DFT results

crystal  space group  case  expt.  theory  remark  result
zinc-blende CdS  F-43m  interstitial Mo  -  DD-RSH-CAM  a lower state may be missing; less sure for a partly filled d or f shell; this method missed its lab check  charge-state transition level (3+/4+) referenced to the VBM 0.38 eV; charge-state transition level (3+/4+) under the CBM 2.30 eV; charge-state transition level (2+/3+) referenced to the VBM 1.35 eV; charge-state transition level (2+/3+) under the CBM 1.33 eV; charge-state transition level (+/2+) referenced to the VBM 1.77 eV; charge-state transition level (+/2+) under the CBM 0.91 eV
wurtzite AlN  -  platinum replacing aluminum  -  DD-RSH-CAM  spin-orbit coupling matters here, and is left out; less sure for a partly filled d or f shell  charge-state transition level (-/0) referenced to the VBM 3.39 eV; charge-state transition level (-/0) under the CBM 3.01 eV; charge-state transition level (2-/-) referenced to the VBM 4.25 eV; charge-state transition level (2-/-) under the CBM 2.14 eV; charge-state transition level (3-/2-) referenced to the VBM 5.02 eV; charge-state transition level (3-/2-) under the CBM 1.38 eV
cubic Y$_2$O$_3$  -  lead replacing yttrium, on the 8a site with 6 O neighbours at a mean 2.28 Å  -  r2SCAN with HSE06 band edges  spin-orbit coupling matters here, and is left out; the host's gap may be too narrow; this method missed its lab check  charge-state transition level (-/+) referenced to the VBM 2.59 eV; charge-state transition level (-/+) under the CBM 3.07 eV
free-standing 1T-ZrS$_2$ monolayer with W at the Zr site  -  -  -  HSE06  such values missed their lab check  charge-state transition level (+/2+) referenced to the VBM 0.48 eV; charge-state transition level (+/2+) under the CBM 1.57 eV; vacuum-referenced (+2/+1) charge transition level -6.62 eV; charge-state transition level (0/+) referenced to the VBM 0.93 eV; charge-state transition level (0/+) under the CBM 1.12 eV; vacuum-referenced (+1/0) charge transition level -6.18 eV
BN  F-43m  interstitial Ti  -  HSE06  a lower state may be missing; not converged with the cell's size; less sure for a partly filled d or f shell; the host's gap may be too narrow; this method missed its lab check  charge-state transition level (-/0) referenced to the VBM 5.26 eV; charge-state transition level (-/0) under the CBM 0.53 eV
ZnInGaO4  R3m  Ag on Ga's site  -  G₀W₀@r2SCAN + r2SCAN relaxation energies  less sure for a partly filled d or f shell; the host's gap may be too narrow; not converged with the cell's size; not checked against measurements  charge-state transition level (-/0) referenced to the VBM 2.06 eV
sinoite (Si$_2$ON$_2$)  -  gallium replacing silicon  -  HSE06  a lower state may be missing; the host's gap may be too narrow; not checked against measurements  charge-state transition level (-/0) referenced to the VBM 0.78 eV; charge-state transition level (-/0) under the CBM 5.82 eV; charge-state transition level (3-/-) referenced to the VBM 6.24 eV; charge-state transition level (3-/-) under the CBM 0.35 eV
N_O in amorphous In-Ga-Zn-O (In:Ga:Zn = 1:2:1)  -  at an O site originally bonded to Zn at 1.93 Å, Zn at 1.94 Å, Zn at 2.01 Å, Ga at 2.02 Å  -  HSE06  a learned potential made the glass; not checked against measurements, and a related check on crystals missed; one site in one model  charge-state transition level (-/+) referenced to the VBM 1.68 eV
4H-SiC  -  interstitial titanium atom, in its lowest form at each charge  -  HSE06  not checked against measurements  charge-state transition level (+/2+) referenced to the VBM 1.85 eV; pressure coefficient of the (+2/+1) transition level relative to the valence band maximum 0 meV/GPa; shift per unit pressure of the (+2/+1) trap depth measured from the conduction band edge, E$_C$ − E$_T$ 3 meV/GPa
free-standing 1T-PtS$_2$ monolayer with As at the S site  -  -  -  rev-vdW-DF2  such values missed their lab check  charge-state transition level (0/+) referenced to the VBM -0.10 eV; charge-state transition level (0/+) under the CBM 1.86 eV; vacuum-referenced (+1/0) charge transition level -6.66 eV; charge-state transition level (-/0) referenced to the VBM 0.87 eV; charge-state transition level (-/0) under the CBM 0.89 eV; vacuum-referenced (0/-1) charge transition level -5.69 eV
beta-Si$_3$N$_4$  -  zinc replacing silicon, in its lowest form at each charge  -  DD-r2SCAN  not checked against measurements  charge-state transition level (-/0) referenced to the VBM 1.22 eV; pressure coefficient of the (0/-1) transition level relative to the valence band maximum -2 meV/GPa; shift per unit pressure of the (0/-1) trap depth measured from the conduction band edge, E$_C$ − E$_T$ 16 meV/GPa
diamond-cubic Ge  No. 227  nickel on a lattice site  Ge (Fd-3m): defect level above the valence band = 0.22 eV (for Ni, double acceptor, first ionization)  G₀W₀@r2SCAN + r2SCAN relaxation energies  an unsure finite-size correction; spin-orbit coupling matters here, and is left out; less sure for a partly filled d or f shell; a charge may not be stable; not converged with the cell's size; not checked against measurements  charge-state transition level (2-/-) referenced to the VBM 0.75 eV